Pb5SnS3Te3 (P3m1, #156) was studied in r2SCAN (remark: doubtful), where its average electron effective mass equals 0.29 mₑ. Within PBEsol+SOC, ReCoIn (I4mm, #107) is found to have a net magnetization of 0.12 μ_B/atom. Within DD-r2SCANH, AsOF (Cc, #9) (+1% equibiaxial strain in (100)) is found to have a calculated direct gap Eg,dir of 7.559 eV. YMnFeGe2 (I-4m2, #119) (+0.75% equibiaxial strain in (001)) was studied in LDA, where its net magnetization equals 0.54 μ_B/atom. RbAgBr3 (I4/m, #87) (ε_[100] = +3%, uniaxial) was studied in PET-MAD-S 1.6 (machine-learned potential), where its volume per atom equals 31.6 Å³/atom. Within MS2, GaTaO4 (Cmmm) (remark: doubtful: it includes the strain energy of another functional's geometry) is found to have a ΔEf of -2.41 eV/atom. Within Tersoff (force field), 87R-silicon carbide (-1.2% equibiaxial strain in (11-20)) is found to have a strain energy Es of 5.363 meV per atom and an average in-plane stress (σxx + σyy)/2 (tensile > 0) of -7.252 GPa. Within PBEsol, Lu4SiSe3 (I4/mmm, #139) (cell parameters taken from Y4SiSe3) is found to have a mean distance to the closest neighbouring atom of 2.809 Å and an average distance from the Lu site to its 6 nearest neighbors of 2.859 Å. Within PET-MAD-S 1.6 (machine-learned potential), InGa6As5Bi2 (Imm2, #44) is found to have a volume per atom of 26.0 Å³/atom. Within LDA, ordered Mg3In0.5Al0.5 (P4/mmm, #123) (remark: doubtful: it includes the strain energy of another functional's geometry) is found to have a ΔEf of -0.05 eV/atom. scandium dioxide (ScO2) (Fm-3m, #225) was studied in LDA, where its ΔEf equals -3.00 eV/atom. Hf2FeIn (P4/mmm, #123) was studied in RPA@PBEsol (remark: doubtful: it includes the strain energy of another functional's geometry), where its ΔEf equals -0.18 eV/atom. Zr2PdCu (P4/mmm) was studied in LDA, where its DOS near EF (about ±0.2 eV) equals 1.107 states/eV per atom and its ⟨vF⟩ equals 3.210 10⁵ m/s. Sr3HfZrO7 (I4mm, #107) (cell parameters taken from Sr3HfTiO7) was studied in r2SCAN, where its calculated direct gap Eg,dir equals 4.149 eV. cubic calcium metasilicate perovskite (Pm-3m, #221) (-1.5% equibiaxial strain in (001)) was studied in PBEsol, where its average electron effective mass equals 0.40 mₑ. Within SevenNet-0 (machine-learned potential), CsScMgF6 (P312, #149) is found to have a B0 of 28 GPa. Within RPA@r2SCAN, ZrRuCoIn (F-43m, #216) (remark: doubtful: it includes the strain energy of another functional's geometry) is found to have a ΔEf of -0.38 eV/atom. Within r2SCAN, HfZr2CrN4 (C2, #5) is found to have a ΔEf of -1.60 eV/atom. Within TASK, Nb7Si (I4/mmm, #139) is found to have a DOS near EF (about ±0.2 eV) of 1.004 states/eV per atom. La2PdNiPb2 (P-6m2, #187) was studied in PET-OMat-S (machine-learned potential), where its VRH shear modulus G equals 20.65 GPa, its polycrystalline Young's modulus (Hill) equals 56.07 GPa, its C11 equals 113.3 GPa, its C12 equals 83.95 GPa, its C13 equals 48.03 GPa and its C33 equals 61.90 GPa. Within PBEsol, Ga4Bi3Sb (I4mm) is found to have a B0 of 45 GPa. CoNi5S8 (F-43m) (+1.6% uniaxial strain along [110]) was studied in PBEsol, where its volume per atom equals 14.3 Å³/atom. Within vdW-DF-cx, Rb2NbBr2I4 (C2/m, #12) (ε_[100] = +0.5%, uniaxial) is found to have a volume per atom of 36.8 Å³/atom. Within PBEsol+D3(BJ), Rb3SbF6 (R3, #146) (+2% (0001) biaxial strain, out-of-plane dimension fixed) (remark: doubtful) is found to have a hole effective mass (harmonic mean over directions) of 7.090 mₑ.